| Crystal | Symmetry | Functional | Result |
|---|---|---|---|
| Ba2Cu2TeSeF2 | P4mm | r²SCAN | Vzz(Cu) -0.63 ×10²¹ V/m²; EFG asymmetry parameter η at the Cu site 0.79; abs(CQ) for Cu 3.36 MHz; position of the highest-frequency peak in the copper NQR spectrum 1.85 MHz; Vzz(Te) 2.56 ×10²¹ V/m²; EFG asymmetry parameter η at the Te site 0.00 |
| BiSn2S4 | R-3m | r2SCAN+rVV10 | Vzz(Bi) 3.16 ×10²¹ V/m²; EFG asymmetry parameter η at the Bi site 0.00; abs(CQ) for Bi 32.3 MHz; position of the highest-frequency peak in the bismuth NQR spectrum 5.38 MHz; Vzz(Sn) -1.84 ×10²¹ V/m²; EFG asymmetry parameter η at the Sn site 0.00 |
| CoRh2Sn | I4/mmm, No. 139 | r²SCAN | Vzz(Rh) 2.00 ×10²¹ V/m²; EFG asymmetry parameter η at the Rh site 0.00; Vzz(Co) -0.96 ×10²¹ V/m²; EFG asymmetry parameter η at the Co site 0.00; abs(CQ) for Co 9.77 MHz; position of the highest-frequency peak in the cobalt NQR spectrum 2.09 MHz |
| C15H18O4S | P-1 | r2SCAN+rVV10 | Vzz(S) -1.26 ×10²¹ V/m²; EFG asymmetry parameter η at the S site 0.56; abs(CQ) for S 2.12 MHz; position of the highest-frequency peak in the sulfur NQR spectrum 1.11 MHz |
| FeMn2Zn | P4mm, No. 99 | r²SCAN | Vzz(Fe) 0.70 ×10²¹ V/m²; EFG asymmetry parameter η at the Fe site 0.00; Vzz(Zn) -2.76 ×10²¹ V/m²; EFG asymmetry parameter η at the Zn site 0.00; abs(CQ) for Zn 8.13 MHz; position of the highest-frequency peak in the zinc NQR spectrum 2.44 MHz |
| CaLaPtAu | Amm2 | r²SCAN | Vzz(Ca) 0.63 ×10²¹ V/m²; EFG asymmetry parameter η at the Ca site 0.82; abs(CQ) for Ca 0.622 MHz; position of the highest-frequency peak in the calcium NQR spectrum 0.124 MHz; Vzz(La) 2.61 ×10²¹ V/m²; EFG asymmetry parameter η at the La site 0.98 |
| FrLiCdPo2 | I-4m2 | r2SCAN+rVV10 | Vzz(Fr) -3.97 ×10²¹ V/m²; EFG asymmetry parameter η at the Fr site 0.00; Vzz(Li) -0.023 ×10²¹ V/m²; EFG asymmetry parameter η at the Li site 0.00; abs(CQ) for Li 0.023 MHz; position of the highest-frequency peak in the lithium NQR spectrum 0.011 MHz |
| I8Mn2Tl3 | C2/m, No. 12 | r2SCAN+U+rVV10 | Vzz(Mn) 1.77 ×10²¹ V/m²; EFG asymmetry parameter η at the Mn site 0.39; abs(CQ) for Mn 14.1 MHz; position of the highest-frequency peak in the manganese NQR spectrum 4.11 MHz |
| C5H8BrIN2OS | P-1, No. 2 | r2SCAN+rVV10 | Vzz(Br) 40.3 ×10²¹ V/m²; EFG asymmetry parameter η at the Br site 0.06; abs(CQ) for Br 301 MHz; position of the highest-frequency peak in the bromine NQR spectrum 151 MHz |
| NiRhTe4 | P2/m, No. 10 | r2SCAN+rVV10 | Vzz(Ni) 1.30 ×10²¹ V/m²; EFG asymmetry parameter η at the Ni site 0.30; abs(CQ) for Ni 5.10 MHz; position of the highest-frequency peak in the nickel NQR spectrum 2.59 MHz; Vzz(Rh) 3.01 ×10²¹ V/m²; EFG asymmetry parameter η at the Rh site 0.17 |
| AsRuV | P-62m, No. 189 | r²SCAN | Vzz(V) 5.66 ×10²¹ V/m²; EFG asymmetry parameter η at the V site 0.35; abs(CQ) for V 7.12 MHz; position of the highest-frequency peak in the vanadium NQR spectrum 1.51 MHz; Vzz(Ru) -2.03 ×10²¹ V/m²; EFG asymmetry parameter η at the Ru site 0.71 |
| Ag2AuZn | I4/mmm, No. 139 | r²SCAN | Vzz(Zn) -0.41 ×10²¹ V/m²; EFG asymmetry parameter η at the Zn site 0.00; abs(CQ) for Zn 1.21 MHz; position of the highest-frequency peak in the zinc NQR spectrum 0.362 MHz |
| AtO6RbSr2 | R-3, No. 148 | r²SCAN | Vzz(Rb) 3.66 ×10²¹ V/m²; EFG asymmetry parameter η at the Rb site 0.00; abs(CQ) for Rb 11.8 MHz; position of the highest-frequency peak in the rubidium NQR spectrum 5.91 MHz; Vzz(Sr) 6.28 ×10²¹ V/m²; EFG asymmetry parameter η at the Sr site 0.00 |
| CGe2Sc2Ti2 | I4/mmm, No. 139 | r²SCAN | Vzz(C) 1.35 ×10²¹ V/m²; EFG asymmetry parameter η at the C site 0.00 |
| Ag2CoI4 | I-42m, No. 121 | r2SCAN+U+rVV10 | Vzz(Ag) -0.79 ×10²¹ V/m²; EFG asymmetry parameter η at the Ag site 0.00; Vzz(Co) 2.00 ×10²¹ V/m²; EFG asymmetry parameter η at the Co site 0.00; abs(CQ) for Co 20.3 MHz; position of the highest-frequency peak in the cobalt NQR spectrum 4.35 MHz |
| MnRu3Zr4 | P4/mmm, No. 123 | r²SCAN | Vzz(Mn) 0.40 ×10²¹ V/m²; EFG asymmetry parameter η at the Mn site 0.00; abs(CQ) for Mn 3.18 MHz; position of the highest-frequency peak in the manganese NQR spectrum 0.955 MHz |